Simulation summary

When BeO (P4₂/mnm, tetragonal) (+1.2% biaxial strain in the (001) plane) is calculated with Tersoff (force field), the energy difference ΔE with respect to the unstrained lattice is 3.609 meV per atom and the mean biaxial stress (tension positive) is 5.543 GPa. When LiNi₂AsP (Cmcm, orthorhombic) is calculated with DFT (PBEsol), the average distance from As to its 5 nearest neighbors is 2.324 Å. We ran r2SCAN meta-GGA on AgHg₂AlSe₂S₂ (Cm, monoclinic) (remark: without LO-TO splitting) and found that its ω_max(Γ) is 448 1/cm. When CsTaOBr₃Cl (P1, triclinic) is calculated with DFT (PBEsol), the transverse wave speed cT in a polycrystalline solid is 1.341 km/s and the θD from the mean sound velocity is 144.2 K. We ran PET-MAD-S 1.6 (machine-learned potential) on CdCu₄S₄Se (R3m, rhombohedral) (remark: without LO-TO splitting) and found that its ω_max(Γ) is 319 1/cm. We ran r2SCAN meta-GGA on ScAgCd2 (Fm-3m) (+0.8% biaxial strain in the (111) plane) and found that its softest optical mode frequency at q = 0 (negative if unstable) is 99.00 1/cm. When alpha-Li₂O (+6.75% shear strain between [001] and [110]) is calculated with r2SCAN meta-GGA, the energy difference ΔE with respect to the unstrained lattice is 7.206 meV per atom and the σ_shear is 4.273 GPa. We ran DFT-LDA on KMg₄P₃ (P4/mmm, tetragonal) and found that its cell volume per atom is 22 Å^3/atom. We ran SevenNet-0 (machine-learned potential) on MgY₂ScO (P4/mmm, tetragonal) (remark: without LO-TO splitting) and found that its ω_max(Γ) is 236 1/cm. When MgLa₂SiO₆ (C2/m, monoclinic) is calculated with MACE-MPA-0 (machine-learned potential), the cell volume per atom is 11 Å^3/atom. When NbGa (Cmcm, orthorhombic) is calculated with DFT (PBEsol) (remark: doubtful: the average over energy may be far from the value at the Fermi level itself, and can even change the other way), the density of states N(E) averaged over approximately EF ± 0.2 eV is 0.267 states/eV per atom. We ran HSE06 hybrid DFT on Mg3HgTe4 (P-43m) and found that its theoretical E_gap is 2.0 eV. We ran DFT (PBEsol) on Ta₄Nb₂C₅N (Cm, monoclinic) and found that its formation enthalpy is -0.4 eV/atom. We ran PBEsol+DMFT on WRuAl2 (I4/mmm) and found that its maximum long-time d-shell magnetic moment in the paramagnetic phase is 0.116 μB, its highest instantaneous on-site magnetic moment of the d electrons is 1.511 μB and its mass enhancement m*/m is 1.089. When MoW₂Ru₉ (P-3m1, trigonal) is calculated with HSE06 hybrid DFT (remark: without LO-TO splitting), the ω_max(Γ) is 234 1/cm. Measurements on unstrained Lu2V2O7 (pyrochlore, Fd-3m) find a saturation moment per atom of 0.169 μB (4.2 K). When pyrochlore Lu₂V₂O₇ (Fd-3m, cubic) (+2.4% uniaxial strain along [110], other dimensions held) is calculated with DFT (PBEsol), the net magnetization is 0.2 μB/atom. We ran DFT-LDA on CaBiAsO₆ (P312, trigonal) and found that its low-frequency dielectric constant is 12. When Ba₂Sc₂O₅ (P4/mmm, tetragonal) (on the lattice of Ba2In2O5) is calculated with HSE06 hybrid DFT, the theoretical Eg^dir is 2.914 eV. When HgInGaTe₄ (I-4, tetragonal) is calculated with r2SCAN meta-GGA, the cell volume per atom is 34 Å^3/atom. We ran GAM on Zn₂Cd₂SSe₂Te (P1, triclinic) and found that its theoretical E_gap is 1.2 eV. When MgSc₂CAs (P4/mmm, tetragonal) is calculated with optB86b-vdW, the cell volume per atom is 17 Å^3/atom. We ran DFT (PBEsol) on Si₂GeC (Cm, monoclinic) (remark: doubtful) and found that its direction-averaged resistivity scaling figure of merit (ρ0λ) is 9.291 10⁻¹⁶ Ω m². We ran r2SCAN meta-GGA on Ge₂Sn₄SiC (Amm2, orthorhombic) (remark: doubtful: the cell and its end members may not have kept one structure) and found that its Ge₂Si₅C–Ge₂Sn₅C mixing energy (Amm2 endmembers as reference) is 9.528 meV per atom. When AgMn2InTe4 (I-42m) (+1.5% biaxial strain in the (001) plane) is calculated with MS0, the net magnetization is 0.0 μB/atom.